Formula  Symmetry  System  Method  Remark  Result
SiFI⁻ + Cl dissociation channel of electron attachment to an isolated SiFClI molecule  -  -  B2GP-PLYP-D3(BJ)//ωB97X-D3(BJ)  not checked against measurements  thermochemical reaction threshold ΔE(0 K) 1.71 eV
hydroxylated monoclinic HfO2(-111), with 2.3 terminal OH and 2.3 bridging OH per nm²  -  C atom (bonded to 2 H, N and C) of intact adsorbed (3-aminopropyl)triethoxysilane, coverage 0.76 per nm²  r2SCAN+rVV10  partly dissociated, with a bond stretched by over 18%; a bond of the surface opens  shortest C-H bond distance 1.09 Å; longest C–H bond length 1.10 Å; C–N bond length 1.48 Å; length of the C–C bond 1.53 Å; Δz above the uppermost heavy atom of the adsorbate-free surface 1.7 Å
the reaction CH3NH* → CH3N* + H* on Ru/Si-terminated CsCl-type RuSi(110)  -  -  r2SCAN+rVV10//rev-vdW-DF2  the same calculation in rev-vdW-DF2 missed its lab check  ETS − EIS, with the adsorbed reactant as initial state 0.90 eV
monoclinic InGaZnO4  #10  N at an interstitial site, cation-ordered structure, total magnetic moment 2 μB for q = +1 and 1 μB for q = 0, metastable configuration at q = +1  DD-r2SCAN  one charge is never the lowest (negative U); from an extrapolated curve; such barriers missed their lab check, and real ones can be far lower  classical barrier for electron capture at charge state +1 (configuration-coordinate diagram) 0.00 eV; hole capture barrier Eb (classical, CCD, initial charge state q = 0) 0.29 eV
gas-phase reaction In(NEt2) → In + NEt2  -  -  r2SCAN-D4//PBE0-D3(BJ)  not checked against measurements; spin-orbit coupling is treated only roughly  bond strength as the dissociation enthalpy at T = 298 K 231.1 kJ mol⁻¹
H-passivated 4H-SiC(0001) with one H per top-layer Si atom  -  band of the Si-H stretch of SiH bonded to three C (3 modes per cell) at the reacting site after the step Si-H* + SiMe3(NMe2) → Si-SiMe3* + HNMe2, in-plane cell area of 1.0 nm²  r2SCAN+rVV10  not checked against measurements; the product may have lower forms  IR intensity per cell with the field normal to the surface 15 km/mol
gas-phase reaction CCl2 → CCl + Cl  -  -  a collision-limit estimate on r2SCAN-D4//PBE0-D3(BJ)  not checked against measurements  upper bound on log10(k∞/s⁻¹) at 200 °C -19.8; upper bound on log10(k∞/s⁻¹) at 300 °C -13.5; upper bound on log10(k∞/s⁻¹) at 400 °C -9.1
β-Si3N4(0001) with 6.0 F and 6.0 NH per nm²  -  band of the antisymmetric Si-N stretch of NH bonded to two Si (mixed with the bend of NH bonded to two Si; motion of the slab's own bonds; 9 modes per cell), in-plane cell area of 1.5 nm²  GGA-PBEsol  such values missed their lab check in r2SCAN+rVV10  intensity-weighted centroid of the harmonic frequencies 940 cm^-1
boron segregated at the Ru(0001)∥Si-terminated 3C-SiC(111) coincidence interface  -  most stable interstitial site, one solute atom per 0.76 nm², matched at 4:3 surface cells, rotated by 30°, SiC strained by 1.4% and 1.4%  r²SCAN  not checked against measurements; an idealized interface, with no sites tried inside the SiC  segregation energy relative to an interstitial site in bulk Ru (negative = favorable segregation) -1.45 eV
F2 on clean Co(0001)  -  coverage 1.19 per nm², reacted: split into 2 × F (on Co), 1 F-F bond opened  RPBE  -  shortest adsorbate–surface F–Co distance 2.05 Å
Si(OEt)4 adsorbed on dried amorphous SiO2, with strained, exposed Si and 1.4 free OH per nm²  -  molecular adsorption, coverage 0.69 nm⁻²  r2SCAN+rVV10  one small patch, and a learned potential made the glass; the surface is metastable, as it has a lower form; at best metastable, as a reacted form is lower in r2SCAN+rVV10  sum of the net atomic Bader charges over the adsorbate 0.05 e; adsorption-induced vacuum level shift -1.12 eV
aqueous conversion of [Ta(O2)2(OH)3]²⁻ (distorted pentagonal bipyramidal, singlet, ligand bound by 4 O) to [TaO(O2)2(OH)]²⁻ (pentagonal pyramidal, singlet, ligand bound by 4 O)  -  balanced by liquid water; ligand, in any protonation state: peroxide  ωB97M-V/SMD//B3LYP-D4 with no outer waters  not checked against measurements  standard Gibbs energy difference (products − reactants) at 25 °C 12.0 kJ mol⁻¹
single Ti atom on freestanding monolayer 1H-MoTe2 with an O_Te substitutional defect in the upper face  -  at its adsorption site for approach from above  r2SCAN+rVV10  -  Bader charge on the Ti atom 1.37 e; Hirshfeld magnetic moment of Ti 0.17 Bohr magnetons; total magnetisation 0 Bohr magnetons; shortest Ti-O distance 2.06 Å; shortest Ti-Mo distance 2.39 Å; shortest Ti-Te distance 2.63 Å
orthorhombic Si2ON2  #36  Sb replacing Si, Δμi = 0 for all elements, relative to the elemental phases  HSE  an unsure finite-size correction; not checked against measurements  defect formation energy at the valence band maximum (q = -5) 34.48 eV
surface-bound SiCl3N(CH3)2 on silicon-terminated NbSi2(10-12)  -  -  optB88-vdW//rev-vdW-DF2  the same calculation in rev-vdW-DF2 missed its lab check on binding energies  Gibbs free energy change on adsorption (harmonic) at 200 °C and 10 Pa 0.54 eV; Gibbs free energy change on adsorption (harmonic) at 300 °C and 10 Pa 0.81 eV; Gibbs free energy change on adsorption (harmonic) at 400 °C and 10 Pa 1.08 eV
solid Al2(C8H5F3NO)2(OtBu)4 (C8H5F3NO has SMILES [O-]C(=Cc1ccccn1)C(F)(F)F)  -  molecular crystal, space group P21/c, 4 formula units per primitive cell  rev-vdW-DF2  -  mean r(Al–O) 1.832 Å; mean r(Al–N) 2.094 Å; shortest nonbonded H...H distance between molecules 2.13 Å; smallest intermolecular C–H separation 2.78 Å; smallest intermolecular F–H separation 2.48 Å
free-standing (0001) film of 6 cation layers cut from layered hexagonal (P63/mmc) GaN  -  3.3 x 3.3 x 4.7 Å reference cell for hkl, uncovered surfaces  r2SCAN+rVV10  not checked against measurements  tensile (+) or compressive (−) surface stress along the cell's 3.31 Å axis 2.10 N/m; in-plane surface stress normal to the 3.31 Å lattice vector (positive = tensile) 2.10 N/m; absolute shear surface stress along the 3.31 Å lattice vector 0.01 N/m
diamond cubic Si  -  Au at an interstitial site, total magnetic moment 0 μB for q = +1 and 1 μB for q = 0  HISS  one charge is never the lowest (negative U); one vibration describes it poorly; such values missed their lab check  Huang–Rhys factor in charge state +1, starting from the geometry of charge state 0 27; effective phonon energy at charge +1, +1/0 configuration coordinate 6 meV; effective phonon energy at charge 0, +1/0 configuration coordinate 8 meV
orthorhombic TaIrSi  #62  r²SCAN meta-GGA geometry, axes labelled c, a, b from longest to shortest  LAK + Boltzmann transport with a constant mean free path  not checked against measurements  transverse orbital magnetoresistance Δρ/ρ at Bλ = 100 T nm (averaged over three axes) 1.9 %; transverse orbital magnetoresistance Δρ/ρ at Bλ = 1000 T nm (averaged over three axes) 68 %; longitudinal orbital MR (three-axis average, field × mean free path = 100 T nm) 0.88 %; longitudinal orbital MR (three-axis average, field × mean free path = 1000 T nm) 19 %
clean (110) surface of molybdenum  -  reaction PhCOOH → C7H5O2* + H* (by C-H scission; PhCOOH = benzoic acid), 10 Pa gas pressure, 1.12 nm² cell  transition-state theory on optB88-vdW//r2SCAN+rVV10  r2SCAN+rVV10 missed its lab check on sticking probabilities; assumes that the H is carried off; with estimated vibrations  common logarithm of the net per-site reaction rate in s⁻¹ at 150 °C, competition from other reactions ignored 2.7; common logarithm of the net per-site reaction rate in s⁻¹ at 250 °C, competition from other reactions ignored 4.1; common logarithm of the net per-site reaction rate in s⁻¹ at 350 °C, competition from other reactions ignored 4.3; common logarithm of the net per-site reaction rate in s⁻¹ at 450 °C, competition from other reactions ignored 4.2
a-In-Ga-O (cation ratio In:Ga = 1:5)  -  H atom (neighbours Ga at 1.58 Å (which has 3 O), In at 2.10 Å (5 O); nearest O at 2.61 and 2.84 Å) at an O vacancy holding one H (charge 0; as H on metal; the missing O was bonded to 1 In and 2 Ga; nearest metals Ga at 1.8 Å, Ga at 2.0 Å, In at 2.1 Å, Ga at 3.6 Å and Ga at 3.6 Å)  HSE06 on r2SCAN geometries  not checked against measurements; a learned potential made the glass; it may ionize in a larger cell; this form is never the stable one in HSE06  isotropic ¹H HFCC 64.5 MHz; principal value of A(¹H) with the smallest magnitude 57.9 MHz; ¹H HFCC (intermediate-magnitude principal component) 59.9 MHz; ¹H A-tensor principal value (largest by absolute value) 75.8 MHz
bare (001) face of TiSi2 in the C54 structure (Strukturbericht notation)  -  reaction Ru(acac)2(CO)2 → Ru(acac)2(CO)* + CO* (with further changes of bonds; Ru(acac)2(CO)2 = bis(acetylacetonato)dicarbonylruthenium), A = 1.57 nm² per cell  RPBE//r2SCAN+rVV10  not checked against measurements; other bonds change too; the slab has a lower form  energy of the adsorbed products relative to the separated reactants 0.01 eV
Si-terminated fluorite NiSi2(111) under a graphene monolayer  -  cut with its top layer 0.78 Å above the next (Ni) layer, 151 Å² surface cell  LAK + Boltzmann transport  the same calculation in r2SCAN missed its lab check on pure metals  1 - p (0 for a specular surface) 0.510; surface-scattering contribution to the resistivity–thickness product per surface, thick-film limit 15.99 μΩ cm nm
one Sn adatom on a free-standing one-layer h-BN sheet with a single B vacancy whose 3 rim atoms are O in place of the host atoms  -  adsorption configuration, supercell of 71 atoms excluding the adatom  r2SCAN+rVV10  -  E_HOMO vs. vacuum level on the side with the atom -3.83 eV; lowest unoccupied eigenvalue aligned to the electrostatic vacuum potential on the atom's side -2.47 eV
aqueous wet-etch step in which NH3 breaks the Si-F bond of Si(SiH3)3-F (a cluster model for silicon previously etched with a halogen)  -  3 additional explicit water molecules, 1 M etchant, associative mechanism  LC-ωPBE-D3(BJ)/SMD//B3LYP-D4  this method missed its lab check; the change with temperature is unreliable  log10 of the reaction rate per bond in 1/s from the Eyring equation at 80 °C with 1 M etchant 0.4
out-diffusion of hydrogen at the (111) face of iridium  -  1.7 × 10¹⁴ H atoms/cm², migration from the most favorable site 2.15–4.3 Å deep to the most favorable one no deeper than 2.15 Å  r2SCAN+rVV10 on rescaled rev-vdW-DF2 geometries  -  Ea (overall, without ZPE) 0.47 eV
wurtzite GaN with Zn on 12.5% of the cation sites and compensating vacancies on 4.17% of the N sites  -  stress-free, one quasi-random Ga42Zn6N46 cell  r2SCAN+rVV10  -  density (ρ) 5.960 g/cm3; effective polar phonon frequency (⊥ c) 548 cm^-1; effective polar phonon frequency along c 524 cm^-1
neutral Rb atom interacting with a neutral Ru atom in vacuum  -  ΔE = E_pair − ΣE_atom, lowest electronic state identified  scalar-relativistic CCSD(T)  not checked against measurements  E_int at R = 1.6 Å 12.32 eV; E_int at R = 1.8 Å 4.332 eV; E_int at R = 2 Å 1.444 eV; E_int at R = 2.2 Å 0.506 eV; E_int at R = 2.4 Å -0.310 eV; E_int at R = 2.6 Å -0.774 eV
PbS → Pb + S (gas phase)  -  -  r2SCAN-D4//ωB97X-D3(BJ)  not checked against measurements; an atom's spin-orbit lowering may be too small  0 K bond dissociation energy 3.87 eV
Pca2_1 ZrO2 (110) slab in vacuum (8 cation layers)  -  polar along c, each face carrying 2 × 2 F in place of 2 O per 37 Å²  r2SCAN on r2SCAN+rVV10 geometries  not checked against measurements  surface energy per unit area (mean of both faces, relative to the crystal and free HF and H2O at 0 K) -0.6 J m⁻²; E − E_ref (ref.: bulk monoclinic P21/c with isolated HF and H2O at 0 K) -119.2 meV per cation; E_rel of the parent crystal (reference: bulk monoclinic P21/c) 50.0 meV per cation; substitution energy per O replaced with 2 F, relative to the clean slab, with HF as reactant and H2O as by-product (negative if exothermic) -2.595 eV; absolute difference in E_vac between the top and bottom surfaces 0.00 eV
amorphous Al2SiO5  -  reaction Si-O + NH3 → Si-NH2 + H-O of one molecule with one Si-O bond, at one 1.57 Å bond picked for a low transition state, with the attacked Si bonded to 4 O, and the leaving O to 1 Si and 1 Al at an angle of 147° to the bond  PBE0-D3(BJ) on r2SCAN+rVV10 geometries  a learned potential made the glass  theoretical Γ-point band gap of the cell before the molecule is introduced 6.51 eV; theoretical Γ-point band gap of the supercell in the pre-reaction complex 6.35 eV
neutral He atom interacting with a neutral Al atom in vacuum  -  lowest-energy electronic solution found  scalar-relativistic r2SCAN  -  highest occupied molecular orbital energy at a separation of 0.25 Å -6.04 eV; highest occupied molecular orbital energy at a separation of 0.3 Å -5.99 eV; highest occupied molecular orbital energy at a separation of 0.35 Å -5.86 eV; highest occupied molecular orbital energy at a separation of 0.4 Å -5.59 eV; highest occupied molecular orbital energy at a separation of 0.45 Å -4.82 eV; highest occupied molecular orbital energy at a separation of 0.5 Å -4.49 eV